Calculated properties

compound; space group; case; functional; remark; result
substitutional nitrogen (N_O) with additional fluorine near the a-Al2O3/a-InGaZnO4 heterointerface; -; at a depth of 6.5 Å in amorphous InGaZnO4 from interface 1; HISS; "one site in one model; includes a wider rearrangement of the stack; not checked against measurements"; binding energy of F relative to a free F atom (positive if bound), charge state +2 before and after binding 3.96 eV
product complex of the gas-phase protolysis Co(EtCp)2 + CH3OH → Co(CH3O)(EtCp) + EtCpH; -; "doublet; EtCpH: 1-ethylcyclopentadiene"; ωB97M-V//ωB97X-D3(BJ); not checked against measurements; enthalpy relative to the separated reactants at 298 K 51.2 kJ mol⁻¹
diamond(111), with one H on each top C atom; -; "Mo atom (in ClMoO2; bonded to 2 O and Cl, and to C of the surface) of the adsorbed product of the step C-H* + MoO2Cl2 → C-MoO2Cl* + HCl, coverage 1.14 per nm²"; HSE06 ΔSCF on r²SCAN+rVV10 geometries; "its lab check passed, but had no case like this; its calibration, in a metal, may not carry over; the product may have lower forms; less sure, as electrons probably drifted into a level that the hole pulls down; functionals disagree widely; less sure for a transition metal in a compound"; EB(Mo 3d5/2) (adsorbate-free surface E_vac = 0, calibrated to one experimental line) 236.17 eV
the aqueous cleavage of the Si-O bond of Si(OH)2F-OH by HO2⁻ (keeping its O-O bond); -; 3 further explicit waters, etchant at 1 mol/L, associative path; ωB97M-V/SMD//B3LYP-D4; "this method missed its lab check; the change with temperature is unreliable"; "free energy of activation ΔG_act (80 °C, max. rise from reactants or any prior minimum) 58.4 kJ mol⁻¹; log10 of the pseudo-first-order Eyring rate constant per bond in s⁻¹ at 80 °C and 1 mol/L etchant 4.2"
the reaction NH3* + F* → NH2* + HF* on Al-terminated D023-ZrAl3(110); -; -; r²SCAN+rVV10//rev-vdW-DF2; not checked against measurements; energy change of the surface reaction, each species adsorbed on its own 1.08 eV
SiH2I adsorbate on Ni/Si-terminated NiSi(111) with a preadsorbed Me-amd density of 1.9 nm⁻²; -; 1.54 nm² cell, Me-amd: N,N'-dimethylacetamidinate; rev-vdW-DF2; "this method missed its lab check on clean surfaces; the layer rearranges into a higher form than its reference, and a lower one may exist; the search may have missed a lower arrangement of the layer"; formation energy E_f with respect to gaseous SiH4, HI and H2 -1.86 eV
H/Ge(111) at a coverage of one H on every top-layer Ge atom; -; etch step F2(g) → F (on a further Ge) + F (on the site's own Ge), with the surface's Ge-Ge and Ge-Ge (the named bond) parted, and Ge-H formed (the first reaction of F2 near the Ge-Ge back bond of (*Ge)3GeH), 1.25 nm² supercell; r²SCAN+rVV10; its k-points omit Γ, so the gap may be too wide; "E_HOMO − E_vac of the slab before reaction -4.69 eV; slab LUMO energy vs. vacuum before the reaction step -3.21 eV"
hydroxyl-terminated wurtzite ZnO(0001) with bridging OH at a surface density of 5.6 nm⁻²; -; "surface Zn atom (bonded to 3 O, and to N of the adsorbate; 1.2 Å below the adsorbate-free surface's top heavy atom) beside the adsorbed product of the step O-Ga(NMe2)2* + H2O → O-Ga(NMe2)(OH)* + HNMe2 (earlier: Ga(NMe2)3 monomer binds at O-H and loses NMe2 as HNMe2), θ = 0.92 nm⁻²"; HSE06 ΔSCF on r²SCAN+rVV10 geometries; "its lab check passed, but had no case like this; the slab has an unscreened polarization field; the slab's own field lowers the top's lines by roughly 0.2 eV against the substrate's; its calibration, in a metal, may not carry over; the product may have lower forms"; EB(Zn 2p3/2) (adsorbate-free surface E_vac = 0, calibrated to one experimental line) 1024.34 eV
hexagonal SiC; P63mc, no. 186; sodium interstitial at the 90-degree C-core basal-plane Shockley partial, 4H polytype, Burgers vector 1/3⟨1-100⟩, line along ⟨11-20⟩, glide plane (0001), core structure: glide set, with the single-period reconstruction, one defect per 12.3 Å of line; HSE06 on r²SCAN geometries; not checked against measurements; "ground-state charge of the core-segregated defect with EF at the middle of the band gap 1 e; equilibrium charge state q in the bulk for EF = E_VBM + Eg/2 1 e; charge transition level ε(+1/0) at the dislocation core, relative to the bulk VBM 2.07 eV; charge transition level ε(0/-1) at the dislocation core, relative to the bulk VBM 2.23 eV"
AlN; -; C–S complex (C_N–S_N), charge 0, atom: Al with 1 C at 1.87 Å, 2 N at 1.87 Å and 1 S at 2.23 Å, 1.9 Å from the defect; HSE06 ΔSCF on r²SCAN geometries; such values missed their lab check, which had only other elements; Al 2p core-electron binding energy shift (ΔCEBE) relative to the pristine lattice -0.62 eV
amorphous In-Ga-Zn oxide (In:Ga:Zn = 1:3:2); -; In atom (bonded to 6 O at 2.07 to 2.34 Å), defect-free, quenched sample 6; r2SCAN; "such values missed their lab check, which had only other elements; a learned potential made the glass"; "¹¹⁵In nuclear quadrupole coupling constant (C_Q) 177 MHz; EFG asymmetry parameter η 0.84"
amorphous InGaO_x (In/Ga = 3/1); -; "In atom (with a share of the trapped electrons; neighbours O at 2.12, 2.15, 2.19 and 2.23 Å; nearest metal In at 2.91 Å; 5.06 Å from the defect) at an O vacancy holding one H (charge -1; as H on metal; the missing O was bonded to 3 In and 1 Ga; nearest metals In at 1.9 Å, In at 2.0 Å, Ga at 2.1 Å, In at 2.7 Å and Ga at 3.7 Å)"; r2SCAN; "such values missed their lab check, which had only other elements; a learned potential made the glass; it may ionize in a larger cell; metals trap two of the electrons, and in HSE06 such forms are almost never as stable as charge +1"; "¹¹⁵In nuclear quadrupole coupling constant (C_Q) 261 MHz; EFG asymmetry parameter η 0.45"
Si at a subsurface interstitial site of Cu(100); -; Si coverage of 1.7 atoms/nm², most favorable site 2.15 to 4.3 Å beneath the surface; RPBE on rescaled rev-vdW-DF2 geometries; "the same calculation in rev-vdW-DF2 missed its lab check on pure metals; metastable, as a structure with a displaced host atom lies over 1 eV lower"; "absorption energy (Si taken from solid Si, negative if exothermic) 2.21 eV; relative energy vs. surface Si 2.09 eV"
the reaction AlH(CH3)2* → Al(CH3)2* + H* on Al-terminated NiAl(100); -; -; harmonic transition-state theory on rev-vdW-DF2; this method missed its lab check on barriers; "log10 kf(200 °C) in s⁻¹ 9.4; log10 kf(300 °C) in s⁻¹ 10.1; log10 kf(400 °C) in s⁻¹ 10.6; lg(k_rev/s⁻¹) at 300 °C, site-normalised, unit coverages 8.7; log10 of the reactive sticking probability at 300 °C 0.0"
substitutional Bi at the Σ9 (221)[1-10] symmetric tilt grain boundary of fcc Al; -; GB area per Bi atom 0.48 nm², pulled perpendicular to the GB at 0 K with Poisson contraction suppressed, GBs spaced 14 Å apart in a 80-site bicrystal of minimum transverse size 5.6 Å; RPBE; "not checked against measurements; the boundary with Bi gave way in part first, so it may depend much on the loading steps; the clean boundary rearranged before its highest stress; too small to tell from the scatter between runs"; gain in theoretical tensile strength over the clean boundary (negative if weakened) -7.0 %
hydroxylated (101) face of α-cristobalite SiO2 with 4.9 OH nm⁻² present as single silanols; -; band of the antisymmetric Si-O stretch of O bonded to two Si (one mode per cell) at the reacting site before the step O-SiMe3* + ZrCp(NMe2)3 → O-Zr(C5H5)(NMe2)2* + SiMe3(NMe2) (earlier: SiMe3(NMe2) binds at O-H and loses NMe2 as HNMe2), 1.6 nm² supercell; PBEsol; -; average length of the bonds undergoing the stretching vibration 1.637 Å
stepped Ir(211) with one Ir atom at a depth of 2.2 Å replaced by Sc; -; -; r²SCAN+rVV10 on rescaled rev-vdW-DF2 geometries; the same calculation in rev-vdW-DF2 missed its lab check on pure metals; "substitutional energy of Sc at the Ir site (μ_Sc and μ_Ir from the pure solids) -2.73 eV; segregation energy E_seg with respect to the same type of site at a depth of 4.6 Å (negative if this site is favoured) -0.64 eV"
gaseous GaMe2(NEtMe); -; name: (ethylmethylamido)dimethylgallium; CCSD(T)//ωB97X-D3(BJ); "not checked against measurements; the ion is at best metastable"; "AEA -0.17 eV; vertical electron detachment energy of the anion 0.63 eV"
Rh; Fm-3m; cleavage through a sheet of Au on Rh sites in the (111) plane, 4.0 Au per nm² or 1 per 4 primitive cells of the plane, neutral cell, cut between atomic planes 2.19 Å apart; r2SCAN; r2SCAN probably overstates the clean faces' magnetism; "rigid-body separation energy E_sep at a crack opening of 0.25 Å 0.391 J/m2; rigid-body separation energy E_sep at a crack opening of 0.45 Å 0.965 J/m2; rigid-body separation energy E_sep at a crack opening of 0.65 Å 1.551 J/m2; rigid-body separation energy E_sep at a crack opening of 0.9 Å 2.186 J/m2; rigid-body separation energy E_sep at a crack opening of 1.4 Å 3.061 J/m2; rigid-body separation energy E_sep at a crack opening of 2.2 Å 3.678 J/m2"
2H-WSe2; -; missing Se atom (v_Se), total magnetic moment 0 μB for q = 0 and 1 μB for q = -1; HISS + one-dimensional multiphonon theory with HSE06 coupling; "from an extrapolated curve; such values missed their lab check badly, and real capture can be far faster"; direct multiphonon electron capture cross-section at 300 K, charge state 0 4.2e-18 cm²
SiO2 on the polar faces of GaN; -; "Ga atom (bonded to 3 N at 1.98 to 2.02 Å; 3.0 Å from the defect's centre; 0.6 Å into the GaN from the interface at the Ga face (0001) of GaN) at an O vacancy with added F (charge 0; spin moment 1 μB; 1.0 Å into the amorphous SiO2 from the interface at the Ga face (0001) of GaN) in a stack"; HSE06 ΔSCF; "atoms' shifts narrowly missed their lab check; one small model of the interface; the mean of any spin-split line"; Ga 2p BE shift vs. the same atom without the defect -1.00 eV
amorphous InZnO_x (In/Zn = 1/5); -; "O atom (bonded to 4 Zn; 2.98 Å from the defect) at an O vacancy holding one H (charge -1; as H on metal; the missing O was bonded to 2 In and 1 Zn; nearest metals In at 1.7 Å, Zn at 1.8 Å, In at 2.6 Å, Zn at 2.8 Å and In at 3.0 Å)"; HSE06 on r²SCAN geometries; "such values missed their lab check; a learned potential made the glass; it may ionize in a larger cell; metals trap two of the electrons, and in HSE06 such forms are almost never as stable as charge +1"; ¹⁷O QCC (C_Q) 2.75 MHz
amorphous In-Ga-Zn oxide (In:Ga:Zn = 3:2:1); -; "O atom (bonded to 3 In and 1 Ga; 1.80 Å from the defect) at interstitial H (charge +1; as a hydroxyl; nearest metals Ga at 2.5 Å, In at 2.6 Å, In at 2.7 Å, In at 2.8 Å and In at 2.8 Å)"; r2SCAN; "such values missed their lab check; a learned potential made the glass"; "¹⁷O QCC (C_Q) 3.23 MHz; EFG asymmetry parameter η 0.71"
a 3-atom Pt cluster on bare rutile TiO2(110); -; lowest form found, unreacted with the surface; rev-vdW-DF2; "the same calculation in r2SCAN+rVV10 missed its lab check; the program warned about an electronic state; depends on the slab's thickness"; binding energy per atom relative to free atoms (positive = bound) 3.81 eV
Si dangling bond (backed by two Si and one Ge) with N in place of the Si near the interface of HfO2/SiO2 on Si0.5Ge0.5(001) strained to Si; -; 0.6 Å beneath interface 1 in Si0.5Ge0.5, upper (001) Si0.5Ge0.5–SiO2 interface; HSE06; "one site in one model; not checked against measurements"; passivation reaction energy (negative if exothermic) exchanging atoms with N2 molecules and Si (Fermi level at mid-gap of Si0.5Ge0.5) -0.01 eV
bare h-La2O3(0001); -; "surface O atom (bonded to 4 La; 1.1 Å below the adsorbate-free surface's top heavy atom) beside reacted H2S (split into SH (on La) and H (on O)), θ = 0.83 nm⁻²"; r²SCAN on r²SCAN+rVV10 geometries; "other products may be lower; a little less sure, as it converged slowly"; final-state partial charge on O from Bader analysis, including the charge of the core hole -0.84 e
the transition state of the gas-phase protolysis RuCl2(CO)3 + CH3OH → Ru(CH3O)Cl(CO)3 + HCl; -; singlet path; ωB97X-V; -; "absolute value of the imaginary frequency 235 1/cm; Hirshfeld partial charge summed over the first reactant's atoms 0.20 e"
GaN; -; Sc–vacancy complex (Sc_Ga–v_N), charge -1, spin 1, about Cs symmetry, nucleus: Ga with 3 N at 1.99 to 2.01 Å, 2.89 Å from the atom with the most spin, mean of 2 alike; HSE06; "the ground state is unsure; the isotropic part lacks core polarization"; "⁶⁹Ga A-tensor eigenvalue of least magnitude 691 MHz; ⁶⁹Ga A-tensor eigenvalue of intermediate magnitude 697 MHz; principal value of A(⁶⁹Ga) with the greatest magnitude 765 MHz"
Si2Cl6 adsorbate on a bare m-HfO2(001) slab; -; molecularly adsorbed at 0.95 per nm²; HSE06-D3//r²SCAN+rVV10; "not checked against measurements; the surface is metastable, as it has a lower form; at best metastable, as a reacted form is lower in r2SCAN+rVV10"; adsorption energy (negative if bound) -3.40 eV
amorphous In-Zn oxide (In:Zn = 1:2); -; O atom (bonded to 2 In and 2 Zn at 2.01 to 2.24 Å), defect-free, quenched sample 3; r2SCAN; "such values missed their lab check; a learned potential made the glass"; "¹⁷O QCC (C_Q) -1.40 MHz; EFG asymmetry parameter η 0.85"
the aqueous cleavage of the Ge-Ge bond of GeH(OH)2-GeH3 (a cluster model of germanium) by F⁻ with NH4⁺; -; 3 further explicit waters, etchant at 1 mol/L, its parts already together, direct path with no adduct; ωB97M-V/SMD//B3LYP-D4; this method missed its lab check; "Eel(reactant complex) − Eel(separated reactants) -50.0 kJ mol⁻¹; electronic energy of the first transition state relative to the separated reactants (Ge-F forms and Ge-Ge breaks) 51.4 kJ/mol; Eel(INT, bond broken, new group on the center) − Eel(separated reactants) 45.3 kJ mol⁻¹; electronic energy of the second saddle point (H transfer) relative to the separated-reactant asymptote 72.8 kJ mol⁻¹; electronic energy ΔE of the product complex referenced to the free reactants -40.8 kJ mol⁻¹"
initially clean Au(100) after adsorption of 11.9 S atoms per nm²; -; removal of one surface atom as Au(g), surface unit cell of 1.34 nm²; r²SCAN+rVV10; "not checked against measurements; a rebuilt layer, which a real surface needn't reach; an upper bound"; removal energy of the most easily removed site found, with surface species providing any ligands 4.02 eV